Simulation summary

Compound, Space group, System, Functional, Result, measured
orthorhombic Mg1 N4 Ni1 Sc3, Cmcm, -, DFT (r2SCAN), elastic shear modulus 113 GPa; modulus of elasticity in tension 280 GPa, -
rhombohedral Ba4 Bi3 O12 Pb1, R-3, -, DFT (r2SCAN), width of the transparency window above the lowest plasmon 0.71 eV; photon-energy span of the hyperbolic band 0.00 eV; C* 18; L* value 34; CIELAB a* -6; CIELAB b* -17, -
δ-WO3, -, -, "r2SCAN, of the electrons alone, at long wavelengths", refractive index anisotropy (Δn) 0.281; refraction index 2.302, "WO3 (P21/c): size of the birefringence 0.42 (single crystal, 298 K, maximum birefringence, modified Chaulnes method), refractive index 2.3"
ScHfZrN3, P3m1, -, DFT (r2SCAN), heat of formation -2.0 eV/atom, -
trigonal Al1 C2 N1 Si2, P3m1, "temperature: 300, grain: 20", Boltzmann equation in r2SCAN+rVV10, "average κ_L at 300 K (BTE, r2SCAN) 265.56 W/(m K); smallest eigenvalue of the κ_L tensor at 300 K (r2SCAN-BTE) 214.19 W/(m K); ratio of κ_L in the most conductive direction to that in the least conductive at 300 K (Boltzmann transport, r²SCAN) 1.36; mean phonon Γ/ω at 300 K (r2SCAN BTE) 0.16 %; fractional contribution of intermode tunnelling to κ_ph at T = 300 K from the phonon Boltzmann equation in r2SCAN 0.22 %; mean phonon thermal conductivity κ_ph at 300 K and 20 nm grain size calculated using r2SCAN with van der Waals corrections 30.7 W/(m K)", -
MoO3, P63/m, temperature: 300, Boltzmann equation in the hybrid HSE06, "orientationally averaged κ_ph at T = 300 K from the BTE with HSE06 force constants 3.73 W/(m K); κ_L along the lowest-κ_L direction (HSE06, 300 K) 1.53 W/(m K); lattice thermal conductivity anisotropy κ_max/κ_min at 300 K (HSE06) 5.3; mean relative phonon linewidth at 300 K (HSE06) 2.4 %; relative weight of the Wigner coherence term in κ_lat at 300 K (BTE with the HSE06 hybrid functional) 6.69 %", -
monoclinic Hf2 N3 Y2, C2/m, -, DFT (r2SCAN), total magnetic moment per atom 0.0 Bohr magnetons per atom, -
tetragonal Al2 Ca1 Pt2, I4/mmm, -, DFT (r2SCAN), K_0 111 GPa, -